Simulation summary

According to r²SCAN+rVV10+SOC, Pt2PdAl in Fmmm has a density of states within about 0.4 eV of the Fermi energy of 0.533 states/eV per atom.
According to HSEsol, a neutral P vacancy (VP) (site 2 of 3) in La2Rh3ZnP4 in P-4m2 (30 atoms/cell) has a density of states within about 0.4 eV of the Fermi energy of 0.305 states/eV per atom.
At the DFT (PBEsol) level, Ti5Mo3N4 in Pmm2 shows a density of states within about 0.4 eV of the Fermi energy of 0.678 states/eV per atom.
At the r²SCAN+D3(BJ)+SOC level, a neutral C interstitial in Mg6Ir in Cmcm (42-atom cell) shows a density of states within about 0.4 eV of the Fermi energy of 0.403 states/eV per atom.
At the HSEsol level, Ni5Pt3Pd6Al2 in C2 (remark: doubtful) shows a density of states within about 0.4 eV of the Fermi energy of 0.310 states/eV per atom.
According to HSE06 hybrid DFT, substitutional Hg on the In site (HgIn) (site 6 of 7) in In7AlPSb7 in Pm (doped with 14.3% mercury) has a density of states within about 0.4 eV of the Fermi energy of 0.322 states/eV per atom.
At the HSE06 hybrid DFT level, substitutional Zr on the Pt site (ZrPt) in L12 Pt3Ag (1 in every 24 substituted) shows a density of states within about 0.4 eV of the Fermi energy of 0.558 states/eV per atom.
According to HSE06 hybrid DFT, a neutral B vacancy in In2BPAs2 in Imm2 (30-atom cell) has a density of states within about 0.4 eV of the Fermi energy of 0.270 states/eV per atom.
According to DFT (PBEsol), substitutional Cd on the In site (CdIn) in InAu2Bi in Pmmn (1 in every 8 substituted) has a density of states within about 0.4 eV of the Fermi energy of 0.379 states/eV per atom.
At the SCAN level, Hf3Zr2WSi6C12 in P31m shows a density of states within about 0.4 eV of the Fermi energy of 0.239 states/eV per atom.
According to r2SCAN meta-GGA, substitutional Pd on the Si site (PdSi) in B20 nickel monosilicide in P213 (1 in every 16 substituted) has a density of states within about 0.4 eV of the Fermi energy of 0.297 states/eV per atom.
At the r2SCAN meta-GGA level, substitutional Na on the Sr site (NaSr) in Sr2Zn4AlSn3 in P-4m2 (1 in every 8 substituted) shows a density of states within about 0.4 eV of the Fermi energy of 0.231 states/eV per atom.
At the rMS-RPBEl level, a neutral Y vacancy (VY) in Mg3Y3PdGa2 in P31m (27 atoms/cell) shows a density of states within about 0.4 eV of the Fermi energy of 0.753 states/eV per atom.
According to HSE06 hybrid DFT, La6CuSe5 in C2/m has a density of states within about 0.4 eV of the Fermi energy of 0.476 states/eV per atom.
According to DFT (PBEsol), substitutional Cd on the Au site (CdAu) (site 4 of 5) in Mg3Au12In in P4/mmm (1 in every 24 substituted) has a density of states within about 0.4 eV of the Fermi energy of 0.328 states/eV per atom.
According to r2SCAN meta-GGA, Zr substituting for Au in AuCu in Pm-3m (1 in 16) has a density of states within about 0.4 eV of the Fermi energy of 0.291 states/eV per atom.